{"formula": "orthorhombic Cu2Ti(001)", "sg": "Cmcm", "xc": "r2SCAN", "remark": "on (001), N next to Ti, H to Cu and Ti", "r2SCAN E_act for NH3_ads dissociation [eV]": 1.02, "DFT-r2SCAN energy of side-by-side NH3 dissociation products [eV]": -1.40, "energy of the NH3 dissociation transition state with the r2SCAN functional [eV]": -0.31}
{"formula": "orthorhombic Ge3HoNi(131)", "sg": "Cmmm", "xc": "r2SCAN", "remark": "on (131), N next to Ho, H to Ho and Ni", "r2SCAN E_act for NH3_ads dissociation [eV]": 1.22, "dissociative adsorption barrier of gas-phase NH3 (r2SCAN) [eV]": 0.14, "DFT-r2SCAN energy of side-by-side NH3 dissociation products [eV]": -0.57, "energy of the NH3 dissociation transition state with the r2SCAN functional [eV]": 0.14}
{"formula": "trigonal In2N2NbTi3(10-10)", "sg": "P3m1", "xc": "r2SCAN", "remark": "on the first side of (10−10), next to Ti", "r2SCAN E_act for NH3_ads dissociation [eV]": 1.01, "energy of the NH3 dissociation transition state with the r2SCAN functional [eV]": -0.003}
{"formula": "hexagonal Bi2GaLa(30-31)", "sg": "P6/mmm", "xc": "r2SCAN", "remark": "on (30−31), N next to La, H to Bi and La", "r2SCAN E_act for NH3_ads dissociation [eV]": 1.11, "dissociative adsorption barrier of gas-phase NH3 (r2SCAN) [eV]": 0.11, "energy of the NH3 dissociation transition state with the r2SCAN functional [eV]": 0.11}
{"formula": "orthorhombic CoScSi(101)", "sg": "Pnma", "xc": "r2SCAN", "remark": "on (101), N next to Sc, H to Co and Sc", "r2SCAN E_act for NH3_ads dissociation [eV]": 0.62, "energy of the NH3 dissociation transition state with the r2SCAN functional [eV]": -0.486}
{"formula": "Hf3Cu4Ge2", "sg": "P-62m", "case": "(11-21) surface", "xc": "r2SCAN", "remark": "on the Cu side of (11−21), N next to Hf, H to Cu and Hf", "r2SCAN E_act for NH3_ads dissociation [eV]": 0.75, "DFT-r2SCAN energy of side-by-side NH3 dissociation products [eV]": -2.98, "energy of the NH3 dissociation transition state with the r2SCAN functional [eV]": -0.735}
{"formula": "tetragonal In3SrZn(112)", "sg": "I4mm", "xc": "r2SCAN", "remark": "on the Zn side of (112), N next to Sr, H to In, Sr and Zn", "r2SCAN E_act for NH3_ads dissociation [eV]": 1.69, "dissociative adsorption barrier of gas-phase NH3 (r2SCAN) [eV]": 0.90, "energy of the NH3 dissociation transition state with the r2SCAN functional [eV]": 0.904}
{"formula": "monoclinic C5Nb6(131)", "xc": "r2SCAN", "remark": "on (131), N next to Nb, H to C and Nb", "r2SCAN E_act for NH3_ads dissociation [eV]": 1.25, "dissociative adsorption barrier of gas-phase NH3 (r2SCAN) [eV]": 0.24, "energy of the NH3 dissociation transition state with the r2SCAN functional [eV]": 0.237}
{"formula": "monoclinic Ba2Cu5Si4(001)", "sg": "C2/m", "xc": "r2SCAN", "remark": "on (001), N next to Cu, H to Ba and Si", "r2SCAN E_act for NH3_ads dissociation [eV]": 0.87, "dissociative adsorption barrier of gas-phase NH3 (r2SCAN) [eV]": 0.19, "energy of the NH3 dissociation transition state with the r2SCAN functional [eV]": 0.192}
{"formula": "tetragonal In2OSc4(001)", "sg": "I4/mmm", "xc": "r2SCAN", "remark": "on (001), N next to Sc, H to In and Sc", "r2SCAN E_act for NH3_ads dissociation [eV]": 1.13, "energy of the NH3 dissociation transition state with the r2SCAN functional [eV]": -0.064}
{"formula": "orthorhombic Dy3S2Si(103)", "sg": "Immm", "xc": "r2SCAN", "remark": "on (103), N next to Dy, H to Dy and Si", "r2SCAN E_act for NH3_ads dissociation [eV]": 0.94, "DFT-r2SCAN energy of side-by-side NH3 dissociation products [eV]": -0.63, "energy of the NH3 dissociation transition state with the r2SCAN functional [eV]": -0.018}
{"formula": "orthorhombic HfN4Ti3(201)", "sg": "Cmmm", "xc": "r2SCAN", "remark": "on (201), N next to Hf, H to Hf and N", "r2SCAN E_act for NH3_ads dissociation [eV]": 0.75, "energy of the NH3 dissociation transition state with the r2SCAN functional [eV]": -0.175}
{"formula": "Sc5AsS4", "sg": "Immm", "case": "(010) surface", "xc": "r2SCAN", "remark": "on (010), N next to Sc, H to As and Sc", "r2SCAN E_act for NH3_ads dissociation [eV]": 1.68, "dissociative adsorption barrier of gas-phase NH3 (r2SCAN) [eV]": 0.75, "energy of the NH3 dissociation transition state with the r2SCAN functional [eV]": 0.748}
{"formula": "Ca3GaO", "sg": "Pm-3m", "case": "(100) surface", "xc": "r2SCAN", "remark": "on the Ca2O side of (100), N next to Ca, H to Ca and O", "r2SCAN E_act for NH3_ads dissociation [eV]": 0.60, "energy of the NH3 dissociation transition state with the r2SCAN functional [eV]": -0.01}
{"formula": "hexagonal CaGaSm(11-24)", "sg": "P63/mmc", "xc": "r2SCAN", "remark": "on (11−24), next to Ca and Sm", "r2SCAN E_act for NH3_ads dissociation [eV]": 0.52}
{"formula": "tetragonal In3Zr(114)", "sg": "I4/mmm", "xc": "r2SCAN", "remark": "on (114), next to Zr", "r2SCAN E_act for NH3_ads dissociation [eV]": 1.25, "dissociative adsorption barrier of gas-phase NH3 (r2SCAN) [eV]": 0.07, "energy of the NH3 dissociation transition state with the r2SCAN functional [eV]": 0.065}